[r²SCAN] ZnHfN2 (space group I-42d, No. 122), (001) plane strained biaxially by +2.4%: lowest optical phonon frequency at Γ (imaginary shown as negative) = 143.6 cm^-1, average high-frequency dielectric constant = 6.231, static refractive index n(0) averaged over directions = 2.496, birefringence (n_e − n_o) = 0.004
[TASK] 3R-MoS2 (space group R3m), +2% uniaxial strain along [1-100]: theoretical direct gap E_g,dir = 1.909 eV
[HSE06] NiSiO3 (space group R-3), on the lattice of NiGeO3 (remark: without LO-TO splitting): maximum zone-center phonon frequency (no LO-TO splitting) = 726 cm^-1
[EAM (force field)] ZrPd (space group P4/nmm, No. 129) (remark: doubtful: it relaxed to a cell whose proportions differ from the given one's by over 8%): c44 = 63.76 GPa, Poisson's ratio ν_H in the Hill approximation = 0.409